Calculations on NaNCO (R3m, #160) with LDA (remark: without LO-TO splitting) yield an ω_max(Γ) of 2283 cm⁻¹.
With HISS, we obtain for SrOsF6 (R-3) a net magnetic moment μ of 0.25 μ_B/atom.
With HSE06, we obtain for Au6Sn5 (C2/c) (+1.5% biaxial strain in the (001) plane) a computed band gap Eg of 0.00 eV.
With PET-OMat-S (machine-learned potential), we obtain for Ga5NAs3Sb (R3m, #160) a modulus of rigidity (Hill average) of 17.27 GPa, a Young's modulus (Voigt–Reuss–Hill average) of 47.17 GPa, a C11 of 72.91 GPa, a C12 of 60.02 GPa, a C13 of 34.28 GPa and a C33 of 128.3 GPa.